Calculated properties

r2SCAN+rVV10 gives the reaction Hf(acac)* + 3 F* → Hf vacancy + HfF3(acac)(g) at a top Hf atom (originally bonded to 5 F and 1 O) on a-HfO₂ with 6.7 F/nm² (1.19 nm² slab cell) (remark: not checked against measurements; a state may be metastable; one patch of a glass that a learned potential made; the surface is metastable, as it has a lower form) an E_des(etch product) of 4.46 eV.
ωB97M-V//r2SCAN+rVV10 gives the reaction Hf(CH3)3* + F* → Hf vacancy + HfF(CH3)3(g) at a top Hf atom (originally bonded to 6 F) on HfF4(100) (1.52 nm² cell) (remark: not checked against measurements) an E_des(etch product) of 2.85 eV.
RPBE//r2SCAN+rVV10 gives the reaction AlCl3(CO)* + 3 H* (on O) → Al vacancy holding 3 H + AlCl3(CO)(g) at a top Al atom (originally bonded to 3 O) on bare α-Al2O3(0001) (1.37 nm² cell) (remark: not checked against measurements; a state may be metastable) an E_des(etch product) of 1.82 eV.
r2SCAN+rVV10 predicts that the reaction Al(CH3)* + 2 F* → Al vacancy + AlF2(CH3)(g) at a top Al atom (originally bonded to 5 F) on AlF₃ (amorphous) (1.39 nm² slab cell) (remark: not checked against measurements; one site of one small amorphous model) has an E_des(etch product) of 4.20 eV.